We ran HSE06 on Al_Cr⁰ (site 1 of 4) in trigonal AlCr8Zr3 (P3m1) (36-atom cell, from the pure elements) (remark: doubtful: it includes the strain energy of another functional's geometry) and found that its formation energy is -1.87 eV.
When V_Ga⁰ in rhombohedral GaP (R-3m) (28-atom cell, P-rich) is calculated with PBEsol, the formation energy is 2.35 eV.